Calculated properties

Compound, Space group, Functional, Result
Sc3Se2S, Immm, PBEsol, volume 19 Å³ per atom
Lu2CaO4, "Fd-3m, no. 227", r2SCAN, Poisson's ratio (Hill average) 0.325; longitudinal speed of sound in a polycrystal 5.258 km/s; transverse speed of sound in a polycrystal 2.678 km/s; elastic Debye temperature 362.7 K